Calculated properties

With DFT-r2SCAN, we obtain for Nb8Si in P4/mmm a mean atomic volume of 17.6 A^3/atom. With r2SCAN+rVV10, we obtain for Nb2Co3As6 in C2/m a mean atomic volume of 15.4 A^3/atom. Calculations on Sr$_9$La$_6$Al$_6$Tc$_4$O$_{35}$ in Immm with DFT-r2SCAN yield a mean atomic volume of 12.5 A^3/atom. With DFT-r2SCAN, we obtain for MnRu$_4$AlB$_2$ in P-6m2 a mean atomic volume of 12.0 A^3/atom.